DFT results

Q: What does DFT-r2SCAN give for a Bi atom occupying a Cd lattice site (Bi(Cd)) in cadmium diarsenide (CdAs2) (No. 98) (1 in every 8 substituted)?
A: The lattice parameter along the a axis is 8.064 Å, the c is 4.839 Å, the average of the 4 shortest interatomic distances from the doping site is 2.925 Å and the volumetric strain based on volume per atom is 3.125 %.

Q: What does DFT-r2SCAN give for Mg3Pd4Al2 (No. 164)?
A: The lattice parameter along the a axis is 4.370 Å, the c is 8.376 Å, the ρ is 6.623 g/cm^3, the average nearest-neighbor distance ⟨dNN⟩ is 2.661 Å and the minimum atomic pair distance r_min is 2.648 Å.

Task: estimate the DFT-r2SCAN result for the Mg4CuIn (100) surface (No. 15) (thickness t = 7.6 Å).
Answer: density of states within about 0.2 eV of the Fermi energy 0.507 states/eV per atom

Q: What does DFT-r2SCAN give for Ti substituting for Mo in MoP2 (Cmc21) (1 in 12)?
A: The density of states within about 0.4 eV of the Fermi energy is 0.209 states/eV per atom.

Q: What does HSE12 give for AuCr4GaS8 (No. 216) (remark: not the ground state)?
A: The calculated width of the largest electronic gap close to EF is 1.098 eV, the calculated HOMO-LUMO energy gap ΔEHL is 1.098 eV and the maximum local spin moment is 2.992 Bohr magnetons.

Q: What does TM give for Cd3Hg3SeTe5 (No. 8)?
A: The formation energy is -0.20 eV atom⁻¹.

Task: estimate the DFT-HSE06 result for the Mn2FePtNi2 (110) surface (No. 99) (thickness t = 3.8 Å) (remark: doubtful: the run may have ended in a false, metastable or unconverged electronic or spin state).
Answer: magnetization M 2.38 μ_B/atom

Task: estimate the DFT-r2SCAN result for the HfPtNiZn (100) surface (No. 119) (thickness t = 5.9 Å).
Answer: density of states within about 0.2 eV of the Fermi energy 0.684 states/eV per atom

Task: estimate the vdW-DF3-opt1 result for the Ti4Ru5Sn (101) surface (No. 123) (thickness t = 9.0 Å) (remark: doubtful: it includes the strain energy of another functional's geometry).
Answer: surface energy γ 2.91 J/m2

Q: What does DFT-PBEsol give for ordered SrMg0.5Zn0.5 (No. 160)?
A: The lattice parameter along the a axis is 4.739 Å and the c is 22.61 Å.

Task: estimate the DFT-PBEsol result for the RuNi3Al4 (110) surface (No. 123) (thickness t = 8.3 Å).
Answer: surface energy γ 1.94 J/m2

Q: What does DFT-PBEsol give for Zn substituting for Mn in tau-MnAl (P4/mmm) (1 in 16)?
A: The density of states within about 0.4 eV of the Fermi energy is 0.592 states/eV per atom, the spin polarisation near the Fermi level is -37.54 %, the net magnetic moment of the simulation cell (spin only) is 32.95 Bohr magnetons and the maximum local spin moment is 2.349 Bohr magnetons.

Q: What does DFT-PBEsol give for the Nb2V3Mo2 (0001) surface (No. 166) (thickness t = 18.7 Å)?
A: The work function φ is 3.91 eV.

Q: What does SOGGA give for the AgTeI (010) surface (No. 12) (thickness t = 4.2 Å) (remark: doubtful: it includes the strain energy of another functional's geometry)?
A: The surface energy γ is 0.30 J/m2.

Task: estimate the RS-DDH result for a Bi atom occupying a S lattice site (Bi(S)) in stannite Ag2CdSnS4 (1 in every 16 substituted) (remark: doubtful).
Answer: net magnetic moment of the simulation cell (spin only) 0.000 Bohr magnetons and maximum local spin moment 0.000 Bohr magnetons

Q: What does DFT-PBEsol give for the La4ZnAl2 (10-11) surface (No. 166) (thickness t = 8.9 Å)?
A: The density of states within about 0.2 eV of the Fermi energy is 0.923 states/eV per atom.

Q: What does OFR2 give for Zr3SeS (Cmcm) (remark: doubtful: it includes the strain energy of another functional's geometry)?
A: The E_mix (ref. Zr3Se2 and Zr3S2, both I4/mmm) is 14.88 meV per atom.

Task: estimate the DFT (LDA) result for the (10-10) face of rhenium(VI) oxide (ReO3) (No. 191) (thickness t = 9.3 Å).
Answer: density of states within about 0.2 eV of the Fermi energy 0.390 states/eV per atom

Q: What does mBEEF give for Ni substituting for Ge in A15 Nb3Ge (Pm-3n) (1 in 8)?
A: The density of states within about 0.4 eV of the Fermi energy is 1.044 states/eV per atom.

Task: estimate the DFT-PBEsol result for the (110) surface of Ag7Al3 (Pmm2) (9.4 Å film).
Answer: surface energy γ 0.89 J/m2

Task: estimate the DFT-HSE06 result for the Bi2Pd (110) surface (No. 225) (thickness t = 14.3 Å).
Answer: work function φ 4.29 eV

Q: What does DFT-r2SCAN give for kyanite (Al2SiO5)?
A: The formation energy is -3.26 eV atom⁻¹.
In experiments on it, the formation enthalpy is -2593.8 kJ/mol (kyanite, 298.15 K).

Q: What does PET-OMAD-S (machine-learned potential) give for a neutral Pt antisite on the Mo site (Pt(Mo)) (site 5 of 5) in WMo8Pt3 (No. 10) (24-atom cell, μi = μi(pure element))?
A: The E_form is -0.74 eV.

Task: estimate the DFT-r2SCAN result for the (10-10) surface of Nb2Co3Sn (P63/mmc) (4.3 Å film).
Answer: work function φ 4.12 eV